Calculations on the recoil ejection of SiF3 from the surface of Si0.5Ge0.5(100)-(2×1), with one H on each dimer atom, then modified (H replaced by F: 4.9 per nm²) (kick along the outward normal to the group SiF3 as a whole, which has 1 Si-Ge bond to the surface and whose Si lies 0.89 Å below the highest atom, 1.22 nm² cell at 0 K) with r²SCAN yield a r(Si–Ge) of the bond to the substrate prior to the kick of 2.35 angstrom, a mean Si-F bond length within the group (before the kick) of 1.58 Å and a total Bader charge of the group before recoil of -0.02 e.